Task: estimate the r2SCAN+rVV10 result for a neutral Cl vacancy (2-fold site) in a sheet of LiZnCl3 (40-atom cell) (remark: doubtful).
Answer: E_vac − E_VBM 6.19 eV

Q: What does r2SCAN meta-GGA give for a (110)-oriented film of CsSnS3 (cesium tin sulfide) (about 7 Å thick)?
A: The E_vac − E_VBM is 5.26 eV.

Task: estimate the DFT (PBEsol) result for In5N3P2 (11-20) in R3m (7.5 Å film).
Answer: E_vac − E_VBM 5.23 eV

Q: What does vdW-DF give for the (10-11) facet of indium sesquitelluride (In2Te3) in R-3c (9.2 Å film)?
A: The E_vac − E_VBM is 5.41 eV.

Task: estimate the HSE06 hybrid DFT result for the (11-20) surface of HgGa4As4S in R3m (4.0 Å film) (remark: doubtful: the cells may differ in a second way, such as a distortion that only some of them made, so their differences needn't come from the stated change).
Answer: E_vac − E_VBM 5.84 eV

Q: What does EV93 give for the (101) facet of Cu2ZnBr4 (copper zinc bromide) in I-42m (14.9 Å film)?
A: The E_vac − E_VBM is 4.92 eV.

Task: estimate the HISS result for the (010) surface of GdO2 in C2/m (7.8 Å film).
Answer: E_vac − E_VBM 5.75 eV

Q: What does r2SCAN meta-GGA give for the Bi_Re defect in a sheet of ZrReS4 (zirconium rhenium sulfide) (1 in 6)?
A: The E_vac − E_VBM is 5.90 eV.